Simulation summary

compound; space group; system; functional; result
U2PN2(11-20); P-3m1, no. 164; d_slab = 3.7 Å; PBEsol; "average nearest-neighbor distance 2.216 Å; film thickness (nucleus to nucleus) 1.916 Å; separation of the closest pair of atoms 2.094 Å"
CaYCuTe3(010); P2_1/m, no. 11; d_slab = 8.4 Å; HSE06; "average nearest-neighbor distance 2.768 Å; film thickness (nucleus to nucleus) 7.993 Å; separation of the closest pair of atoms 2.522 Å"
Ni8Te(001); I4/mmm, no. 139; d_slab = 5.4 Å; r2SCAN; "average nearest-neighbor distance 2.420 Å; film thickness (nucleus to nucleus) 4.511 Å; separation of the closest pair of atoms 2.377 Å"
LaZn4(110); Cmcm, no. 63; d_slab = 15.9 Å; r2SCAN; "average nearest-neighbor distance 2.643 Å; film thickness (nucleus to nucleus) 13.98 Å; separation of the closest pair of atoms 2.458 Å"
SnPtS3Se; Cm, no. 8; two-dimensional crystal, 3 layers thick; r2SCAN+D3(BJ); "average nearest-neighbor distance 2.457 Å; separation of the outermost nuclei along the surface normal 14.65 Å; average interlayer distance d 5.758 Å"
Ti2TaBi; -; (110) film, about 12 Å thick, with As for the outermost Bi; PBEsol; "average nearest-neighbor distance 2.761 Å; separation of the outermost nuclei along the surface normal 9.881 Å; substituent–host nearest-neighbor distance in the film 2.881 Å"
SrPbSe2(11-20); R-3m, no. 166; d_slab = 4.4 Å; HSE06; "average nearest-neighbor distance 2.826 Å; film thickness (nucleus to nucleus) 1.985 Å; separation of the closest pair of atoms 2.775 Å"
Sc3SiSe; -; (100) slab, ~15 Å thick, indexed on the ordered crystal's axes, outermost Sc replaced by Ga; PBEsol; "average nearest-neighbor distance 2.624 Å; separation of the outermost nuclei along the surface normal 13.18 Å; substituent–host nearest-neighbor distance in the film 2.431 Å"